Calculated properties

## P4̄m2 HgCdTe₂(100) [zincblende (110)] with a Fm3̄m Na₂Se(110) overlayer
r2SCAN+rVV10 with HSE06 band edges results
valence offset (film less substrate): -1.38 eV
conduction offset (film less substrate): 1.13 eV

## Nb/a-ZrO₂ gate stack
DFT-r2SCAN results
remark: a learned potential made the glass
work function of the parted electrode: 3.860 eV
unrelaxed work of separation: 3.207 J/m²

## Os(0001) on a V-terminated V₂AlC(0001) substrate
r2SCAN+rVV10 results
spacing: 2.18 Å

## Pt(311) contact on GaN(101̄0) with N replaced by O at the interface, sheet concentration of 0.67×10¹⁴ atoms/cm²
DFT-r2SCAN results
remark: the reference site may not be converged; an idealized interface; this method failed its lab check on Si and Ge
segregation energy (from the interior of GaN): -0.99 eV

## Fd3̄m ZnGa₂O₄(111) with a Pm3̄m YB₆(111) overlayer
r2SCAN+rVV10 with HSE06 band edges results
remark: this method failed a lab check: a barrier's change between two metals on one substrate
electron barrier: -0.53 eV
hole barrier: 4.95 eV

## F4̄3m CuBr(100) with an I4̄2d ZnSnP₂(100) overlayer, fit 2
r2SCAN+rVV10 results
remark: not checked against measurements
valence offset (film less substrate): 0.00 eV
conduction offset (film less substrate): 0.42 eV

## P6₃/mmc Cr₂AlC(0001)/F4̄3m ZnTe(110) interface
r2SCAN+rVV10 results
shortest distance across: 2.45 Å
interface dipole: 0.54 eV

## I4̄2d MgSiAs₂(110) with an I4̄2d MgGeP₂(110) overlayer
r2SCAN+rVV10 with dielectric-dependent hybrid r2SCAN band edges results
remark: not checked against measurements
valence offset (film less substrate): -0.35 eV
conduction offset (film less substrate): -0.06 eV

## Ir(111) on a BaF₂(111) substrate
r2SCAN+rVV10 results
spacing: 2.29 Å

## Pb₀.₅Sr₀.₅HfO₃–PbSnO₃ heterointerface (substrate: Sr₀.₅Ca₀.₅Hf₀.₇₅Sn₀.₂₅O₃(001))
a dielectric-dependent hybrid + spin-orbit coupling results
remark: this method failed a lab check: barrier for electrons
electron barrier from the first layer into the second: -1.399 eV

## film of a-Ge₀.₉Hf₀.₁O₁.₂₂N₀.₅₂ on 4H-SiC
DFT-r2SCAN results
remark: a learned potential made the glass
insulator density: 4.417 g/cm³

## I4̄2d AgGaS₂(110) with an I4₁md NbAs(101) overlayer
r2SCAN+rVV10 with HSE06 band edges results
remark: this method failed a lab check: a barrier's change between two metals on one substrate
electron barrier: 1.14 eV
hole barrier: 1.13 eV